DFT results

wurtzite AlP (P63mc), (10-10) surface, 16.8 Å film
functional: vdW-DF-cx
EA: 3.98 eV

Si2Ge2H, atomically thin sheet, F substitution at the outermost H sites
functional: PBE
EA: 6.39 eV

alpha-cristobalite SiO2 (P43212), (100) surface, 7.5 Å film
functional: PBE+D3(BJ)
EA: 2.31 eV
measured: SiO2 (amorphous): electron affinity 0.9 eV (300 K, approximate)

Zr4S6TeSe, atomically thin sheet
functional: HSE06
EA: 5.00 eV